Calculated properties

Nb2Ru3Ti2W [P4/mmm, #123] by DFT-r2SCAN → DOS within ~0.4 eV of EF 0.770 states/eV per atom, energy relative to the P4mm ordering with 17% unlike pairs 74.13 meV per atom
Au8Ni3 [C2/m, #12] by DFT (LDA) (remark: doubtful: the average over energy may be far from the value at the Fermi level itself, and can even change the other way) → DOS within ~0.4 eV of EF 0.980 states/eV per atom
Cu2Ge12LaSr [I4/mmm, #139], -1% biaxial strain in the (100) plane by DFT-r2SCAN → DOS within ~0.4 eV of EF 0.370 states/eV per atom, total energy per atom referenced to zero strain 1.034 meV per atom, avg. in-plane stress (+ = tension) -0.626 GPa
Al4Co4NbTaTi2 [Cm, #8], -1.5% biaxial strain in the (001) plane by mBEEF → DOS within ~0.4 eV of EF 0.561 states/eV per atom
PdSiTe [Pca21], +1% biaxial strain in the (100) plane by TM (remark: doubtful: the average over energy may be far from the value at the Fermi level itself, and can even change the other way) → DOS within ~0.4 eV of EF 0.221 states/eV per atom
TiW3Si2C6 [P3m1] by DFT-HSE06 (remark: doubtful: the average over energy may be far from the value at the Fermi level itself, and can even change the other way) → DOS within ~0.4 eV of EF 0.288 states/eV per atom
O9Sr3Ta2Ti [P-3m1, #164], -1.6% uniaxial strain along [11-20] by DFT-HSE06 → DOS within ~0.4 eV of EF 0.193 states/eV per atom, total energy per atom referenced to zero strain 2.362 meV per atom, uniaxial tensile stress (negative in compression) -3.783 GPa
GaAs5 [Cc], at 8 GPa by LDA+SOC → DOS within ~0.4 eV of EF 0.341 states/eV per atom
T′-type La326, at 4 GPa by DFT-PBEsol → DOS within ~0.4 eV of EF 0.464 states/eV per atom
CdMgSn4Y6 [P4/mmm, #123] by DFT-HSE06 → DOS within ~0.4 eV of EF 0.586 states/eV per atom
Al3Co8Mg4Si [Pm-3m, #221], on the lattice of Mg4Rh8Al3Si by DFT-PBEsol (remark: doubtful) → DOS within ~0.4 eV of EF 1.085 states/eV per atom
Ir5Ni7 [P3m1, #156] by DFT-HSE06 → DOS within ~0.4 eV of EF 0.399 states/eV per atom, spin polarization near the Fermi level -0.84 %, largest local spin magnetic moment μ_spin 1.235 Bohr magnetons
As6AuGa2Sb3 [P3m1, #156] by r2SCAN+D3(BJ) → DOS within ~0.4 eV of EF 0.324 states/eV per atom
AlIn5P3Sb3 [Amm2, #38] by DFT-PBEsol → DOS within ~0.4 eV of EF 0.362 states/eV per atom, polycrystalline shear modulus in the Voigt-Reuss-Hill approximation 21.65 GPa, E_Hill 57.85 GPa, ν (Hill average) 0.336, longitudinal acoustic velocity (polycrystalline average) 3.753 km s⁻¹, transverse elastic wave velocity in the polycrystal 1.865 km s⁻¹
NpSn3 [P4/mmm, #123], +1.5% biaxial strain in the (100) plane, other dimensions held by DFT-HSE06 → DOS within ~0.4 eV of EF 0.433 states/eV per atom, largest local spin magnetic moment μ_spin 3.851 Bohr magnetons; vs experiment: unstrained NpSn3 (AuCu3 type, Pm-3m): ordered moment 0.3 μB (for Np, Mössbauer resonance)
TiNiCo6 [I4/mmm] by DFT-PBEsol → DOS within ~0.4 eV of EF 1.197 states/eV per atom, spin polarization near the Fermi level -45.13 %, largest local spin magnetic moment μ_spin 1.330 Bohr magnetons, E_MAE (easy axis > 0) 0.001 meV per atom, magnetocrystalline anisotropy energy per unit volume (positive values favor an easy axis) 0.009 MJ/m³, μ_orb of the most magnetic element 0.063 Bohr magnetons
CoPtSi2Zr [F222, #22] by DFT-r2SCAN → DOS within ~0.4 eV of EF 0.554 states/eV per atom
Ir7Sb [Fm-3m, #225] by DFT-HSE06 → DOS within ~0.4 eV of EF 0.527 states/eV per atom
Al7Ta6 [R-3m, #166] by DFT-r2SCAN → DOS within ~0.4 eV of EF 0.566 states/eV per atom
GeRh2SiSr [Cm, #8] by DFT-PBEsol → DOS within ~0.4 eV of EF 0.351 states/eV per atom
CuNi3Rh6Ru6 [Fmm2, #42] by DFT-PBEsol → DOS within ~0.4 eV of EF 1.309 states/eV per atom
Ti5Co6Cu [Immm] by vdW-DF → DOS within ~0.4 eV of EF 0.908 states/eV per atom
BaO6V4 [P4/mmm, #123] by revTPSS → DOS within ~0.4 eV of EF 0.410 states/eV per atom
HfMo3Se2Te6 [P3m1], +2.4% uniaxial strain along [0001] by LAK → DOS within ~0.4 eV of EF 0.213 states/eV per atom
S7SeSn2Ta2 [P3m1, #156] by DFT (LDA) → DOS within ~0.4 eV of EF 0.297 states/eV per atom
Bi9Cd4Sr9 [Pbam, #55] by optB88-vdW → DOS within ~0.4 eV of EF 0.297 states/eV per atom
GePb4Si7 [P3m1, #156], at 2 GPa by DFT-PBEsol → DOS within ~0.4 eV of EF 0.433 states/eV per atom
AuCu2Pd6Sn3 [Pmmm, #47] by DFT-HSE06 → DOS within ~0.4 eV of EF 0.353 states/eV per atom
NiCu15 [P-6m2] by DFT (LDA) → DOS within ~0.4 eV of EF 0.391 states/eV per atom
Co6PtGe4 [P3m1], -3% biaxial strain in the (0001) plane by DFT-PBEsol → DOS within ~0.4 eV of EF 1.069 states/eV per atom, spin polarization near the Fermi level -32.63 %, largest local spin magnetic moment μ_spin 1.232 Bohr magnetons, total energy per atom referenced to zero strain 23.67 meV per atom, avg. in-plane stress (+ = tension) -9.556 GPa
Al5Mn2Sc [I4/mmm, #139], -0.8% biaxial strain in the (001) plane by DFT-r2SCAN → DOS within ~0.4 eV of EF 0.387 states/eV per atom, largest local spin magnetic moment μ_spin 3.035 Bohr magnetons, total energy per atom referenced to zero strain 1.104 meV per atom, avg. in-plane stress (+ = tension) -1.584 GPa
Ir7Si6Y4 [Im-3m, #229] by DFT-HSE06 → DOS within ~0.4 eV of EF 0.312 states/eV per atom